Computed values

With rev-vdW-DF2, we obtain for the band of the antisymmetric Ge-O stretch of OH bonded to Ge (mixed with the Ge-O stretch of O bonded to Ge and Hf; torsion of OH bonded to Ge; one mode per cell) at the reacting site after the step Ge-O-H* + Hf(NMe2)4 → Ge-O-Hf(NMe2)3* + HNMe2 (earlier: GeCl4 binds at O-H and loses Cl as HCl, then H2O replaces the grafted group's Cl with OH, releasing HCl (three times)) on α-cristobalite SiO2(101) slab bearing 4.9 single silanols (≡Si-OH) per square nanometer of surface (1.6 nm² cell) (remark: the product may have lower forms) a mean length of the stretching bonds of 1.760 Å. Calculations on the band of the N-C stretch of CH2 bonded to C and N (mixed with the N-C stretch of CH3 bonded to N; the higher in wavenumber of 2 such; one mode per cell) at the reacting site before the step N-Hf(NH2)(NEtMe)2* + NH3 → N-Hf(NH2)2(NEtMe)* + HNEtMe (earlier: Hf(NEtMe)4 binds at N-H and loses NEtMe as HNEtMe, then NH3 replaces the grafted group's NEtMe with NH2, releasing HNEtMe) on (0001) surface of β-Si3N4 bearing 6.0 NH2 and 6.0 NH per square nanometer (1.5 nm² cell) with GGA-PBEsol yield a mean length of the stretching bonds of 1.450 Å.